| compound | space group | case | method | result |
|---|---|---|---|---|
| GdIr2Ga2 | I4/mmm | +2% uniaxial strain along [001], other dimensions held | PBEsol+U | density of states within about 0.2 eV of the Fermi level 0.507 states/eV per atom; spin polarisation near the Fermi level -4.18 %; largest spin moment on one atom 6.928 μB |
| TaCu3 intermetallic | Fm-3m | - | LDA (VWN) | density of states within about 0.2 eV of the Fermi level 0.361 states/eV per atom; mean Fermi velocity 4.573 10⁵ m/s |